First-principles data

When an ultrathin sheet of Bi2Sb4Se6Te3 is calculated with r2SCAN, the conduction band minimum below the vacuum level is 4.7 eV.
When an ultrathin sheet of InSbSeTe2 (R3m, rhombohedral) (2-layer stack) is calculated with LDA (remark: doubtful), the conduction band minimum below the vacuum level is 4.6 eV.
We ran PBEsol on the AlB2N3(100) surface (I-4m2, tetragonal) (film thickness 5.4 Å) and found that its conduction band minimum below the vacuum level is 3.7 eV.
We ran HSE06@PBE on the LaO3Y(11-20) surface (P3m1, trigonal) (film thickness 5.7 Å) and found that its conduction band minimum below the vacuum level is 1.2 eV.